First-principles data

Within r²SCAN, RaZr2F10 [C2/c] is found to have an energy above the hull (EAH) of 12 meV atom⁻¹, a cohesive energy (E_coh) of 5.76 eV per atom, a crystal density of 4.84 g/cc and a heat of formation with spin-orbit effects included of -4.096 eV per atom.
RuTeSe [P213] was studied in r²SCAN, where its mean Bader atomic volume of ruthenium equals 16.7 Å^3, its mean Bader atomic volume of tellurium equals 22.8 Å^3 and its mean Bader atomic volume of selenium equals 20.5 Å^3.
Within r²SCAN, BiTeO4 [C2] is found to have a mh* (∥ a) of 0.73 mₑ, a b-axis hole effective mass of 2.2 mₑ and an effective mass of holes along c* of 3.9 mₑ.
Within r2SCAN+U, CaMn3Ga4O12 [Im-3] is found to have a logarithmic volume derivative of the magnetic moment of 0.44 and a K of 205 GPa.
Within r2SCAN+rVV10, Cs2MnSe3 [Cmcm] is found to have a minimum Mn–Se interatomic distance of 2.38 Å and a minimum Cs–Se interatomic distance of 3.60 Å.
Sr2ZnBiP [P2_1/m] was studied in r2SCAN+rVV10, where its ΔE(VB1–VB2) equals 0.59 eV.
Within r²SCAN, CaSc2Au3 [P4/mmm] is found to have a Fermi-level DOS including spin-orbit effects of 0.54 per eV per atom.
Be2SeS [I-42d] was studied in r²SCAN, where its Pugh ratio (K/G) equals 1.39, its speed of sound (longitudinal) equals 7.12 km s⁻¹, its shear wave velocity equals 4.31 km s⁻¹, its average speed of sound equals 4.76 km s⁻¹, its θ_Debye equals 566 K and its minimum lattice thermal conductivity equals 1.4 W m⁻¹ K⁻¹.
Within r2SCAN+rVV10, SrTeS3 [P2_12_12_1] is found to have a formation energy per atom of -1.03 eV per atom.
Within r²SCAN, CaRhAl4 [Pmma] is found to have an average Bader charge of Ca of 1.33 e, an average Bader charge of Rh of -4.60 e and an average Bader charge of Al of 0.82 e.
Y2CoSn4 [Amm2] was studied in r²SCAN, where its formation energy per atom equals -0.50 eV per atom.
Within r2SCAN+rVV10, Rb2SbBrCl6 [P-1] is found to have a ΔE(VB1–VB2) of 0.29 eV.
Within r²SCAN, Sc4GaN3 [P63/mmc] is found to have an electron occupation of the 2p subshell per nitrogen atom of 4.2 and a mean energy of the filled nitrogen 2p states measured from the Fermi level of -3.87 eV.
Within r²SCAN, Sc4BiAsSe2 [P2/m] is found to have a Fermi-level DOS including spin-orbit effects of 0.48 per eV per atom.
Within r²SCAN, Ti3Ag2In3 [Immm] is found to have an elastic constant C11 of 151 GPa, an elastic constant C12 of 62.3 GPa, an elastic constant C13 of 93.0 GPa, an elastic constant C22 of 137 GPa, an elastic constant C23 of 84.4 GPa and an elastic constant C33 of 131 GPa.
Within r²SCAN, Y12Ni6Si [Im-3] is found to have an electron occupation of the 4d subshell per yttrium atom of 2.1, a mean energy of the filled yttrium 4d states measured from the Fermi level of -1.61 eV, an electron occupation of the 3d subshell per nickel atom of 8.9, a mean energy of the filled nickel 3d states measured from the Fermi level of -2.04 eV, an electron occupation of the 3p subshell per silicon atom of 3.3 and a mean energy of the filled silicon 3p states measured from the Fermi level of -2.05 eV.
Within r²SCAN, La4Ni3Pt [Pmm2] is found to have a 5d-projected local density of states at the Fermi level per eV per lanthanum atom of 0.87, a 4f-projected local density of states at the Fermi level per eV per lanthanum atom of 0.086, a 3d-projected local density of states at the Fermi level per eV per nickel atom of 0.29 and a 5d-projected local density of states at the Fermi level per eV per platinum atom of 0.12.
Within r²SCAN, PdCu4Zn4 [I4/mmm] is found to have a N(EF) of 0.29 per eV per atom.
Within r2SCAN+rVV10, KPdNpSe3 [Cmcm] is found to have a mean Bader atomic volume of potassium of 20.8 Å^3, a mean Bader atomic volume of palladium of 20.1 Å^3, a mean Bader atomic volume of neptunium of 19.7 Å^3 and a mean Bader atomic volume of selenium of 31.4 Å^3.
Within r²SCAN, ZrPdPtZn [I-4m2] is found to have a L* value of 77, a redness (a*) of -2, a CIELAB yellow-blue coordinate b* of 2 and a C* of 3.
Pd2PtGe [Fmmm] was studied in r²SCAN, where its real relative permittivity (n² − k²) at 633 nm equals -1.3 and its dielectric loss factor ε″ at 633 nm wavelength equals 32.
Within r2SCAN+rVV10, CeGaBr [P-3m1] is found to have a conduction-band density-of-states effective mass of 1.0 mₑ, an electron effective density of states (Nc) at 300 K of 2.6e+19 cm⁻³, a spacing of the two lowest conduction bands in the spin channel of the CBM of 0.06 eV, a hole effective mass mp* of 3.0 mₑ, a density of states effective mass of holes of 3.3 mₑ and a VB effective density of states at 300 K of 1.5e+20 cm⁻³.
GaAlTeS [P3m1] was studied in r2SCAN+rVV10, where its m* of holes parallel to the (001) plane equals 0.32 mₑ.
Mn12O7F17 [P1] was studied in r2SCAN+U, where its effective mass of holes in the [1−10] direction equals 3.0 mₑ.
C4H10Cl2CuN2O4 [C2/c] was studied in r2SCAN+rVV10 shifted to the HSE06 gap, where its photon energy at which the direct absorption coefficient reaches 1 μm⁻¹ equals 3.83 eV, its theoretical absorption onset energy minus bandgap equals 0.04 eV, its photon energy at which the direct absorption coefficient reaches 10 μm⁻¹ equals 5.65 eV, its direct contribution to the absorption coefficient at 589 nm equals 0.00 per μm and its theoretical maximum power conversion efficiency of a 0.5 μm thick solar cell from direct absorption equals 0.2 %.
Within r2SCAN+U, YCrSnO6 [Cc] is found to have a mean Bader atomic volume of yttrium of 12.9 Å^3, a mean Bader atomic volume of chromium of 6.3 Å^3, a mean Bader atomic volume of tin of 9.9 Å^3 and a mean Bader atomic volume of oxygen of 13.6 Å^3.
Within r2SCAN+U, Bi6FeNb3O18 [P1] is found to have an electron effective mass me* along the b direction of 1.9 mₑ and a me*[100] of 39 mₑ.
Co6Zn2CN [P4/mmm] was studied in r²SCAN, where its volume-normalized absorption cross section of a small nanosphere in water (400–700 nm) equals 19 μm²/μm³ and its volume-normalized absorption cross section of a small nanosphere in water (700–1350 nm) equals 5.0 μm²/μm³.
Within HSE, K4BaH6 [Cmcm] is found to have a theoretical direct gap Eg^dir of 3.90 eV and a theoretical Eg (with SOC) of 3.86 eV.
Na5NpTe4 [Immm] was studied in HSE, where its theoretical direct gap Eg^dir equals 2.54 eV.
Cs2LaLuS4 [P-3m1] was studied in r2SCAN+rVV10, where its mean atomic volume equals 29.7 Å3/atom.
Within r²SCAN, Ta3Ru4Ge [Pmmm] is found to have an Im ε_inter at ħω = 3 eV of 28 and an Im ε_inter at ħω = 5 eV of 16.